LDA on r2SCAN+rVV10 geometries run on a free-standing (101) film of 8 cation layers cut from polar orthorhombic (Pca21) ZrO2, polar axis c, with 1 H2O taken up on each face per 37 Å² cell (remark: not checked against measurements; includes the effect of the field from its faces' net charge; it may have no barrier to the lower form; only metastable) finished: surface excess energy per unit area relative to the parent crystal and gaseous H2O at 0 K, averaged over both sides = 1.099 J/m², excess energy over the bulk monoclinic (P21/c) polymorph and free H2O molecules at 0 K = 358.0 meV per cation